Calculated properties

[BEEF-vdW] NiMo4Cr in P3m1: net magnetization = 0.11 μB/atom